Computed values

## WCoNi2(100) (space group I4/mmm), 5.2 Å thick film
vdW-DF2 results
net spin moment: 0.20 μB/atom

## Ru2IrCuAl2(110) (space group P4/mmm), 8.4 Å thick film
LDA results
mean density of states in a window of roughly ±0.2 eV centred on EF: 0.998 states/eV per atom

## MgFe4Sn6 (space group I-42m)
optB88-vdW results
mean density of states in a window of roughly ±0.4 eV centred on EF: 0.780 states/eV per atom
DOS spin polarization near EF: -31.43 %
largest on-site spin moment: 1.812 Bohr magnetons

## Cs2MoF6 (space group P-3m1), Ba substituting for Cs, 1 in 6
TASK results
remark: doubtful: the cell's symmetry or starting geometry may have kept it from a lower structure
largest on-site spin moment: 2.123 Bohr magnetons

## rubidium chlorochromate (RbCrO3Cl) (space group P2_1/c), neutral Li interstitial defect (Li_i), 24 atoms per supercell
LAK results
M_tot per cell: 1 Bohr magnetons
largest on-site spin moment: 0.599 Bohr magnetons

## Cu2HgSnSe4 (space group Pmn2_1), Bi substitutional on Sn (Bi_Sn), 1 of 4 replaced
HSE06 results
calculated largest eigenvalue gap in the neighborhood of the Fermi level: 0.491 eV
calculated highest occupied to lowest unoccupied eigenvalue gap: 0.000 eV
observed: undoped Cu2HgSnSe4 (tetragonal, I-42m): band gap = 0.17 eV

## Nb2CoAl3 (space group P6_3/mmc)
PBEsol results
mean density of states in a window of roughly ±0.4 eV centred on EF: 0.682 states/eV per atom

## K2Sb2STe2Se (space group P1)
HSE06 results
ρ_calc: 3.818 g cm⁻³
average nearest-neighbor distance ⟨dNN⟩: 2.779 Å
lattice parameter a: 6.676 Å
unit cell dimension b: 6.853 Å
c-axis length: 7.417 Å
mean interatomic distance between selenium and its 2 nearest neighbouring atoms: 2.673 Å